First-principles data

Crystal	Symmetry	Method	Density [g/cm³]	Mean distance to the nearest neighbour [Å]	Lattice constant a [Å]	Lattice constant b [Å]	Lattice constant c [Å]	Mean distance from the Sb site to its 4 nearest neighbours [Å]
Al3 As2 Ga3 Sb4	Pmm2	r2SCAN	4.749	2.576	4.246	4.251	17.96	2.641